Simulation summary

## Rb₇Ni₂F₁₁ in I4/mmm
r2SCAN meta-GGA results
magnetic moment per atom: 0.0 μB per atom

## Ba₂GaUO₆ in Fm3̄m
r²SCAN+U results
magnetic moment per atom: 0.0 μB per atom

## Ag₂CdSiSe₄ in I4̄2m
r²SCAN+rVV10 results
magnetic moment per atom: 0.0 μB per atom

## SrSnS₂ in Pc
vdW-DF-cx results
magnetic moment per atom: 0.0 μB per atom

## CeOsSi₃ in I4mm
GGA-PBE results
magnetic moment per atom: 0.0 μB per atom

## TiNiSi-type MnCoSi
GGA-PBE results
magnetic moment per atom: 1.2 μB per atom

## KNi2As4 in I4/mmm
GGA-PBE results
magnetic moment per atom: 0.0 μB per atom

## LaTiO₃(OH) in Aem2
r²SCAN+rVV10 results
magnetic moment per atom: 0.0 μB per atom

## PdSeS in P2₁2₁2₁
r²SCAN+rVV10 results
magnetic moment per atom: 0.0 μB per atom

## Na₂Bi in P6̄2c
r2SCAN meta-GGA results
magnetic moment per atom: 0.0 μB per atom

## LiFe3O2F6 in P-421m
r²SCAN+U results
magnetic moment per atom: 0.0 μB per atom

## CsSrI₃ in Cmcm
r2SCAN meta-GGA results
magnetic moment per atom: 0.0 μB per atom

## Sr2TiSiN4 in I-4
HSE06 hybrid DFT results
magnetic moment per atom: 0.0 μB per atom

## Li₃NiCo₄O₈ in R3̄m
r2SCAN meta-GGA results
remark: the magnetic order is undecided
magnetic moment per atom: 0.0 μB per atom

## Sm₂AgIn₃ in P3m1
r2SCAN meta-GGA results
remark: 4f moments left out
magnetic moment per atom: 0.0 μB per atom

## Ca₃Fe₄TiO₁₂ in Cm
r2SCAN meta-GGA results
remark: the magnetic order is undecided
magnetic moment per atom: 0.0 μB per atom

## Ba₃Cd₂O₄Br₂ in I4/mmm
HSE06 hybrid DFT results
magnetic moment per atom: 0.0 μB per atom

## Ac₃ThPSe₅ in Pmn2₁
r²SCAN+rVV10 results
magnetic moment per atom: 0.0 μB per atom

## Tl₂HgTiTe₄ in I4̄2m
r²SCAN+rVV10 results
magnetic moment per atom: 0.0 μB per atom

## Na₆MgSe₄ in P6₃mc
r²SCAN+rVV10 results
magnetic moment per atom: 0.0 μB per atom

## Cs2TiS3 in C2/m
r²SCAN+rVV10 results
magnetic moment per atom: 0.0 μB per atom

## TlVF₄ in P2₁/m
r²SCAN+U results
magnetic moment per atom: 0.0 μB per atom

## CsCeCuS3 in Cmcm
r²SCAN+rVV10 results
magnetic moment per atom: 0.0 μB per atom

## Ba₃Ge₁₅Si₈ in Pm3̄n
r2SCAN meta-GGA results
magnetic moment per atom: 0.0 μB per atom